We ran ωB97M-V//ωB97X-D3(BJ) on dissociative electron ionisation of isolated MoO(NH2)2 (products: MoO(NH2), NH2⁺, 2 e⁻) (remark: not checked against measurements; a ground state's spin is unsure) and found that its thermochemical threshold at 0 K is 14.81 eV.

When the gas-phase dissociative electron attachment e⁻ + GaHFCl → GaFCl + H⁻ is calculated with CCSD(T)//ωB97X-D3(BJ) (remark: not checked against measurements), the thermochemical threshold at 0 K is 2.67 eV.

We ran CCSD(T)//ωB97X-D3(BJ) on the gas-phase dissociative ionization e⁻ + MoMeCl2 → MoCl2 + CH3⁺ + 2 e⁻ (remark: not checked against measurements) and found that its thermochemical threshold at 0 K is 12.26 eV.

We ran CCSD(T)//ωB97X-D3(BJ) on the gas-phase DEA reaction PCl5 + e⁻ → PCl4⁻ + Cl (remark: not checked against measurements) and found that its thermochemical threshold at 0 K is -1.33 eV.

We ran ωB97M-V//ωB97X-D3(BJ) on the gas-phase dissociative electron attachment e⁻ + InMeBr → InBr + CH3⁻ (remark: not checked against measurements) and found that its thermochemical threshold at 0 K is 0.58 eV.

We ran B2GP-PLYP-D3(BJ)//ωB97X-D3(BJ) on the electron-induced heterolytic cleavage SF4Br → SF4⁺ + Br⁻ in the gas phase (remark: not checked against measurements; a species has a lower, rearranged form; the neutral has a lower form) and found that its thermochemical threshold at 0 K is 7.70 eV.

When the gas-phase dissociative ionization e⁻ + GeMe3I → GeMe2I + CH3⁺ + 2 e⁻ is calculated with B2GP-PLYP-D3(BJ)//ωB97X-D3(BJ) (remark: not checked against measurements), the thermochemical threshold at 0 K is 13.07 eV.

We ran ωB97M-V//ωB97X-D3(BJ) on the formation of the MoH2F3⁺/F⁻ ion pair (cation rearranged) in electron collisions with free MoH2F4 molecules (remark: not checked against measurements) and found that its thermochemical threshold at 0 K is 9.00 eV.

When the gas-phase DEA pathway from Sn(NH2)2 to the fragment anion NH2⁻ and its neutral counterpart Sn(NH2) is calculated with CCSD(T)//ωB97X-D3(BJ) (remark: not checked against measurements), the thermochemical threshold at 0 K is 2.51 eV.

We ran B2GP-PLYP-D3(BJ)//ωB97X-D3(BJ) on the electron-induced heterolysis SeCl(NCO) → SeCl⁺ + NCO⁻ in the gas phase (remark: not checked against measurements) and found that its thermochemical threshold at 0 K is 8.22 eV.

When the gas-phase dissociative electron attachment e⁻ + CBr2I → CBrI + Br⁻ is calculated with ωB97M-V//ωB97X-D3(BJ) (remark: not checked against measurements), the thermochemical threshold at 0 K is -0.87 eV.

When the gas-phase ion-pair formation e⁻ + ZrMeCl2 → ZrMeCl⁺ + Cl⁻ + e⁻ is calculated with B2GP-PLYP-D3(BJ)//ωB97X-D3(BJ) (remark: not checked against measurements), the thermochemical threshold at 0 K is 8.54 eV.